DFT results

| Formula | Space group | Method | Mixing energy relative to HfTi₂GeO₈ and HfTi₂SiO₈ in the C222 structure [meV per atom] |
|---|---|---|---|
| ordered HfTi₂Si₀.₅Ge₀.₅O₈ | I222, no. 23 | DFT (PBE) | -0.602 |